Formula; Symmetry; System; Theory; E_ad (intact H2O, r2SCAN) [eV]
stannite Cu2HgSnSe4; I-42m; (001) surface; r²SCAN; -0.36